{"formula": "H-capped Ge(110) with H bonded 1:1 to the top-layer Ge atoms", "case": "surface Ge atom (bonded to H and 3 Ge; level with the surface's top heavy atom; one of 12 alike)", "xc": "HSE06 ΔSCF on r2SCAN+rVV10 geometries", "remark": "a 3p hole stands in for the 3d one", "Ge 3d5/2 binding energy (referenced to the vacuum level, calibrated to one measured line) [eV]": 33.94, "Ge 3d5/2 binding energy shift relative to the substrate peak [eV]": 0.21}